Compound & Case & Theory & Remark & Result \\
\hline
non-crystalline AlF3 & ligand transfer F* + Hacac → acac* + HF, which hands acac to a top Al atom (originally bonded to 5 F), surface unit cell of 1.39 nm² & r²SCAN+rVV10 & one site of one small amorphous model; the product has a lower form & product-state length of the new O-Al bond 1.84 Å \\
V_O–NH complex near the m-HfO2(001)/a-SiO2 interface & in the amorphous SiO2, 6.2 Å away from interface 1 & HISS & one site in one model; not checked against measurements & binding energy with respect to a gas-phase NH radical, positive when bound, with charge q = +1 before and after 5.43 eV; binding energy with respect to a gas-phase NH radical, positive when bound, with charge q = 0 before and after 5.88 eV; binding energy (positive if bound) relative to a free NH radical (Fermi level at the CBM of monoclinic HfO2) 5.88 eV \\
B2H6 adsorbed on bare β-Si3N4(0001) & coverage 0.67 per nm², intact & HSE06-D3//r²SCAN+rVV10 & not checked against measurements; the surface is metastable, as it has a lower form; at best metastable, as a reacted form is lower in r2SCAN+rVV10 & E_ads (negative for stable adsorption) -0.90 eV \\
amorphous In-Ga-Zn oxide (In:Ga:Zn = 2:3:1) & In atom (bonded to 6 O; 2.82 Å from the defect) at an O vacancy holding two H (charge +2; as one H on metal and a hydroxyl; the missing O was bonded to 2 In and 1 Ga; nearest metals Ga at 1.8 Å, In at 2.1 Å, In at 2.5 Å, Ga at 2.9 Å and Zn at 3.1 Å) & LAK on r²SCAN geometries & such values missed their lab check, which had only other elements; a learned potential made the glass & ¹¹⁵In quadrupolar coupling constant C_Q 214 MHz \\
(100)-oriented Si0.5Ge0.5 with a 2×1 surface whose dimer atoms each carry one Cl & etch step Cl2(g) → Cl (held as an anion, near the surface but with no covalent bond to it) + Cl (on the site's neighbour Ge and the site's own Si), with the surface's Ge-Si (the named bond) parted (the first reaction of Cl2 near the Si-Ge dimer bond of (*Ge)2(*GeCl)SiCl), near the site: one Ge that starts bonded to Cl at 2.16, Si at 2.40, Si at 2.41 and Si at 2.46 Å, 1.22 nm² cell & RPBE//r²SCAN+rVV10 & not checked against measurements; one random arrangement of the alloy & ΔE_ads prior to reaction (< 0 when bound) 0.10 eV; ΔE_rxn from isolated reactants to product 0.75 eV \\
MoH2Cp2* → MoH2(Cp)* + (Cp)* on Mo(110) at a H precoverage of 4.6 nm⁻² & 1.75 nm² surface supercell & harmonic transition-state theory on rev-vdW-DF2 & this method missed its lab check on clean surfaces' barriers; an adsorbate's ring lies on the surface, and has nearly left its metal; may be too fast, as any rise to the separated fragments isn't counted & decadic logarithm of the forward rate coefficient in s⁻¹ at 200 °C 9.8; decadic logarithm of the forward rate coefficient in s⁻¹ at 300 °C 10.4; decadic logarithm of the forward rate coefficient in s⁻¹ at 400 °C 10.8 \\
surface reaction cyclo[C(CH2)CCCHCH(O)](ads) → cyclo[C(CH)CCCHCH(O)](ads) + H(ads) on Ir(100) & - & r²SCAN+rVV10//rev-vdW-DF2 & not checked against measurements & surface reaction energy ΔE, each adsorbate in its own cell 0.14 eV \\
sublimation 1/4 Li4(C4F9O)4(s) → LiC4F9O(g) (C4F9O has SMILES [O-]C(C(F)(F)F)(C(F)(F)F)C(F)(F)F) & crystalline molecular solid, P21/c symmetry, primitive-cell Z = 4 & PBE0-D4//rev-vdW-DF2 & the same calculation in rev-vdW-DF2 missed its lab check on differences between like compounds; the molecule's bonding changes as it leaves the crystal & static sublimation energy without vibrational contributions 187.6 kJ/mol; estimated sublimation enthalpy ΔH_sub at 298 K (static ΔE_sub − 2RT) 182.7 kJ/mol \\
freestanding HfO2 membrane with (-111) faces and 6 cation layers, derived from the monoclinic P21/c polymorph & with 2 H2O taken up on each face, doped with 1 La for Hf and 1 interstitial H per 44 Å² cell, dopants in the outermost cation layer & PBEsol on r²SCAN+rVV10 geometries & not checked against measurements; sensitive to the arrangement of H & change in E_vac(dopant side) − E_vac(far side) due to doping -0.18 eV \\
reaction Ni(acac)2(g) + 6 NH3(g) → Ni(s) + 6 HCN(g) + 4 CO(g) + 13 H2(g) & acac: acetylacetonate & rev-vdW-DF2 & this method missed its lab check, putting depositions too far uphill & electronic energy of reaction 19.12 eV; thermodynamic driving force as ΔG of reaction at 200 °C, each gas at 1 bar 5.39 eV; thermodynamic driving force as ΔG of reaction at 300 °C, each gas at 1 bar 3.20 eV; thermodynamic driving force as ΔG of reaction at 400 °C, each gas at 1 bar 0.98 eV \\
reaction Cu(CF3C(O)CC(CF3)O)(cod)* → Cu(cod)* + CF3C(O)CC(CF3)O* on Cu(111) & cod: 1,5-cyclooctadiene & rev-vdW-DF2 & this method missed its lab check; no saddle, as the path falls straight to the products; the top lies below the separated reactants or products & barrier along the proposed path, relative to the adsorbed reactant -0.02 eV \\
pair of neutral Ta and Pb atoms in vacuum & zero of energy at infinitely separated atoms, lowest electronic state obtained & scalar-relativistic ωB97M-V & not checked against measurements; lacks spin-orbit coupling, which matters here & interatomic potential at 1.2 Å 144.8 eV; interatomic potential at 1.3 Å 95.86 eV; interatomic potential at 1.4 Å 63.76 eV; interatomic potential at 1.5 Å 42.44 eV; interatomic potential at 1.6 Å 28.15 eV; interatomic potential at 1.8 Å 11.58 eV \\
hydrolytic cleavage of the germanium–silicon bond of the SiGe model compound Ge(OH)F2-SiH3 by H2O in an aqueous medium & pure water, 3 explicit water molecules added, via the associative pathway & ωB97M-V/SMD//B3LYP-D4 & this method missed its lab check; ωB97M-V's barriers for Ge and SiGe are far above those from measured etch rates & Gibbs free energy barrier at 25 °C (largest rise from the reactants or any preceding minimum) 194.6 kJ/mol; per-bond log10 TST rate (rate in s⁻¹) in water alone at T = 25 °C -21.3 \\
exchange reaction Co(CH2CHCH2)(CO)3(g) + SiCl4(g) → CoCl(CO)3(g) + SiCl3CH2CHCH2(g) & - & r²SCAN-D4//ωB97X-D3(BJ) & not checked against measurements & enthalpy of the transition state at 298 K relative to the separated reactants for step 2 of 2 on the triplet pathway 157.6 kJ/mol \\
reaction Zr(CH3)2Cp2* + H* → Zr(CH3)2(Cp)* + CpH* on Si-terminated ZrSi2(021) (axes c < a < b) & - & RPBE//rev-vdW-DF2 & this method puts whole depositions too far uphill & surface reaction energy ΔE, each adsorbate in its own cell 0.36 eV \\
amorphous In2O3 (a-In2O3) & O atom (bonded to 4 In; 3.05 Å from the defect) at interstitial H (charge +1; as a hydroxyl; nearest metals In at 2.4 Å, In at 2.7 Å, In at 2.8 Å, In at 2.9 Å and In at 3.7 Å) & HSE06 on r²SCAN geometries & such values missed their lab check; a learned potential made the glass & ¹⁷O quadrupolar coupling constant C_Q -4.31 MHz \\